Calculated properties

## aqueous equilibrium [Ir(OH)5(H2O)]²⁻ ⇌ [Ir(OH)6]³⁻ + H⁺
PBE0-D3(BJ)/SMD//B3LYP-D4 with no outer waters and a literature proton hydration energy results
remark: the same calculation in ωB97M-V/SMD missed its lab check; the method's mean absolute error on like measurements is 4.1 log units
−log Ka at 25 °C: 18.7